First-principles data

At the DFT-PBEsol level, the (100) surface of monoclinic Mg3ZnIn (C2/m) (10.0 Å thick) shows a γ_surf of 0.68 J/m². According to r2SCAN+rVV10+SOC, the (110) surface of Ba4CuZn (P4/mmm) (11.3 Å film) (remark: doubtful: it includes the strain energy of another functional's geometry) has a γ_surf of 0.47 J/m². According to SevenNet-l3i5 (machine-learned potential), the (0001) surface of hexagonal MnAu3 (P63/mmc) (9.4 Å thick) (remark: not the ground state) has a γ_surf of 0.66 J/m². According to DFT-PBEsol, the (100) surface of tetragonal CoNi2Zn (I4/mmm) (7.1 Å thick) has a γ_surf of 2.29 J/m². At the MACE-MPA-0 (machine-learned potential) level, the (010) surface of monoclinic CaYO4 (Cm) (5.6 Å thick) shows a γ_surf of 0.81 J/m². At the DFT-PBEsol level, the (110) surface of tetragonal Fe3Co2Ni3 (P4mm) (6.9 Å thick) shows a γ_surf of 2.73 J/m². At the DFT-PBEsol level, the (100) surface of SrNi2ZnF8 (Cmmm) (10.2 Å film) shows a γ_surf of 0.57 J/m². At the r2SCAN+SOC level, the (100) surface of monoclinic NbWMo (C2/m) (7.8 Å thick) (remark: doubtful: it includes the strain energy of another functional's geometry) shows a γ_surf of 3.33 J/m².